| compound | case | theory | remark | isotropic hyperfine parameter A_iso of ¹⁴N [MHz] | ¹⁴N anisotropic hyperfine constant b (A∥ = a + 2b) [MHz] |
|---|---|---|---|---|---|
| β-Si3N4 | C_{N}-V_{N} associate, charge -1, spin 1/2, on the N site with 3 Si at a mean 1.73 Å and the N site with 3 Si at a mean 1.74 Å, about Cs symmetry, nucleus: N with 3 Si at 1.72 to 1.77 Å, 1.77 Å from the atom with the most spin | r2SCAN on HSE06 geometries | in a test radical the isotropic part was over 25% off the all-electron value | 34.6 | 3.87 |